Simulation summary

MgCdSi2Sb4 [I-4, No. 82] was studied in HSE12s, where its calculated band gap equals 1.26 eV. Ga4Al3PAs6 [R3m, No. 160] was studied in evGW0@r2SCAN, where its calculated band gap equals 2.06 eV. Within WC, BaPb3Se4 [Cmmm] is found to have a calculated band gap of 0.78 eV. Ti2WMoS2Se6 [Pmm2, No. 25] (+2% biaxial strain in the (010) plane) was studied in PBEsol+DMFT, where its calculated band gap equals 0.00 eV.